First-principles data

orthorhombic ordered YCdAl₀.₂₅Ga₀.₇₅ (Imm2, orthorhombic)
functional: DFT (r2SCAN)
remark: doubtful: the cell and its end members may not have kept one structure
YCdAl–YCdGa mixing energy (P63/mmc endmembers as reference): -0.035 meV atom⁻¹